At the DFT (LDA) level, ScIn3O6 in R3 (+1% uniaxial strain along [11-20]) shows a conduction-band effective mass of 0.28 m₀.

At the GLLB-SC level, Pb6SSe2Te3 in P3m1, no. 156 shows a conduction-band effective mass of 0.38 m₀.

According to rev-vdW-DF2, ordered MoSe0.5Te1.5 in P-6m2, no. 187 (remark: doubtful: the k-points may have missed a band edge, or a crossing of bands) has a conduction-band effective mass of 0.68 m₀.

According to GFN1-xTB (tight binding), ordered Sn0.2Si0.8C in P3m1, no. 156 (-2% uniaxial strain along [1-100]) (remark: doubtful) has a conduction-band effective mass of 0.69 m₀.

According to DFT-PBEsol, ordered Ge0.25Si0.75O2 in P-4, no. 81 (+2.4% biaxial strain in the (001) plane) has a conduction-band effective mass of 0.60 m₀.

At the MS2 level, K2NiF4-type O4Sr2Zr (at 12 GPa) (remark: doubtful) shows a conduction-band effective mass of 0.50 m₀.

According to PBE+D3(BJ), Mg2SiO4 in P-3m1 (+1% uniaxial strain along [0001]) has a conduction-band effective mass of 0.40 m₀.

According to DFT-PBE, Ga2Al2Sb3As in Amm2 (remark: doubtful: the gap is so narrow that the bands may be inverted) has a conduction-band effective mass of 0.03 m₀.